DFT results

compound; method; oxygen coverage [ML]
chemisorbed oxygen on Ru(0001) dosed at 350 K with 3 L of O2; kinetic Monte Carlo on BEEF-vdW (VASP); 0.46
chemisorbed oxygen on W(110) dosed at 400 K with 30 L of O2; kinetic Monte Carlo on PET-MAD (a learned potential); 0.75
oxygen adsorbed on a single atomic layer of platinum on iridium (111) after a dose of 100 langmuir of O2 at 300 kelvin; kinetic Monte Carlo on PET-MAD (a learned potential); 0.50
oxygen adsorbed on a single atomic layer of ruthenium on platinum (111) after a dose of 300 langmuir of O2 at 450 kelvin; kinetic Monte Carlo on r2SCAN (VASP, hop ceiling: 10); 0.81
oxygen on Pt(111), after 1000 L of O2 at 300 K; kinetic Monte Carlo on BEEF-vdW (VASP); 0.10
chemisorbed oxygen on Zr(0001) dosed at 300 K with 1 L of O2; kinetic Monte Carlo on the mean of r2SCAN and BEEF-vdW; 0.17
oxygen adsorbed on a single atomic layer of palladium on gold (111) after a dose of 3 langmuir of O2 at 350 kelvin; kinetic Monte Carlo on PET-MAD (a learned potential); 0.54